The reaction O-H* + Mo(cht)(CO)3 → O-Mo(CO)3(cht·H)* (Mo(cht)(CO)3 = tricarbonyl(cycloheptatriene)molybdenum) at a full inhibitor layer of trimethoxy(propyl)silane (bound by Si(nPr)(OMe)3 + H* → SiC5H13O2* + CH4O; 2.8 per nm²) on OH-terminated amorphous SiO2 (4.1 OH nm⁻²) (1.45 nm² cell, gas at 10 Pa) was studied in transition-state theory on r²SCAN+rVV10 (remark: not checked against measurements; from a constrained structure, not a true saddle; one patch of a glass that a learned potential made; the slab has a lower form; with estimated vibrations), where its log10 of the prefactor of the reaction from the adsorbed state in s⁻¹ (250 °C) equals 12.6 and its log10 of the rate constant of the reaction from the adsorbed state in s⁻¹ (250 °C) equals -14.1.